DFT results

DFT-r2SCAN gives an In atom (neighbours O at 2.06, 2.11, 2.17 and 2.18 Å; nearest metal Ga at 3.01 Å; 1.95 Å from the defect) at an O vacancy (charge +1; the missing O was bonded to 3 In; nearest metals In at 1.9 Å, In at 2.0 Å, In at 2.6 Å, Ga at 2.9 Å and In at 3.1 Å) in low-density amorphous InGaZnO4 (5.53 g/cm³) (remark: a learned potential made the glass; this form is never the stable one in HSE06) a net s spin on the atom (in its PAW sphere) of 0.047 electrons, a net p spin on the atom (in its PAW sphere) of 0.046 electrons and a net d spin on the atom (in its PAW sphere) of 0.013 electrons.